Simulation summary

amorphous SiO2 surface bearing 4.1 OH groups per nm², bis(ethylcyclopentadienyl)ruthenium adsorbed on a full inhibitor layer of 1,3-dimethylimidazol-2-ylidene (bound by IMe + H* → C5H9N2*; 0.7 per nm²), 1.45 nm² cell
functional: optB88-vdW//r2SCAN+rVV10
remark: not checked against measurements; one patch of a glass that a learned potential made; the slab has a lower form
molecular adsorption energy (negative if bound): -1.20 eV